formula & system & functional & remark & stable charge with the Fermi level at the VBM of β-Ga2O3 [e] & equilibrium charge state for EF at EC of β-Ga2O3 [e] \\
\hline
W on Ga's site near the interface of amorphous Al2O3 on β-Ga2O3(-201) & 0.3 Å into the β-Ga2O3 from interface 1 & r2SCAN & one site in one model; shallow levels aren't counted & 3 & 1 \\
C on O's site with added H near the interface of amorphous SiO2 on β-Ga2O3(-201) & 3.2 Å into the β-Ga2O3 from interface 1 & r2SCAN & one site in one model; shallow levels aren't counted; the passivant doesn't stay bonded at the defect; includes a wider rearrangement of the stack; its depth differs with its charge & 7 & -1 \\